Simulation summary

At the r²SCAN level, GaMnY (space group P4/nmm) shows a volume per atom of 20.8 Å³ per atom. According to r2SCAN+rVV10, (H2POF)(PF3) (space group P-1) has a volume per atom of 13.2 Å³ per atom. According to r2SCAN+rVV10, BC3 (space group R-3m) has a magnetic moment of 0.00 μB per atom. According to r²SCAN, Li2ZnIn2S5 (space group P-1) has a magnetic moment of 0.00 μB per atom. According to optB86b-vdW, BrNbS (space group R3m) has a heat of formation of -1.12 eV per atom. At the r2SCAN+rVV10 level, CsLuO2 (space group I-42d) shows a magnetic moment of 0.00 μB per atom. At the r²SCAN level, BaC2MnO6 (space group R-3c) shows a volume per atom of 12.9 Å³ per atom. According to r²SCAN, orthorhombic Ba2O4Si has a heat of formation of -3.26 eV per atom. When it is measured, the formation enthalpy is -3.375 eV/atom. According to HSE06, CuFHO (space group P2_1/c) has a calculated band-gap energy of 4.24 eV. According to PBEsol against the same mixture, F6HgPb2 (space group P-62c) (compare: mixture) has an energy above the competing phase assemblage at the GGA-PBEsol level of 16 meV/atom. At the PBE level, As2O12W3 (space group P31m) shows a magnetic moment of 0.00 μB per atom. At the r²SCAN level, WRu8Pt (space group Amm2) shows a heat of formation of -0.05 eV per atom. According to r²SCAN, La6Mn4Co9Sb (space group I4/mcm) has a maximum on-site magnetic moment of 3.54 μ_B, a spontaneous magnetization of 0.00 T, a magnitude of the spin polarization at the Fermi level of 0.0 % and an energy of the lowest non-ferromagnetic order relative to the ferromagnetic state of -7.1 meV per magnetic atom. According to G0W0@r2SCAN, before the exciton, LiGaS2 (space group I-42d) has a calculated G₀W₀ quasiparticle gap (excitonic effects neglected) of 4.97 eV. According to PBE, LuPdSi (space group Pnma) has a volume per atom of 18.1 Å³ per atom. At the r²SCAN level, NaSmB4O8 (space group P21212) (remark: 4f moments left out) shows a magnetic moment of 0.00 μB per atom.